First-principles data

CaPd2Au3 (space group P6/mmm) / DFT (r2SCAN) / adsorption energy of OH less that of OOH by r2SCAN -3.225 eV
Pd4Au3 (space group Immm) / DFT (r2SCAN) / adsorption energy of OH less that of OOH by r2SCAN -3.19 eV
CaPd4Au3 (space group Pmma, no. 51) / DFT (r2SCAN) / adsorption energy of OH less that of OOH by r2SCAN -3.41 eV